Simulation summary

formula; space group; functional; lowest ω_opt(Γ) (< 0 if imaginary) [cm⁻¹]
AuAg intermetallic; P4/mmm; EAM (force field); 98.08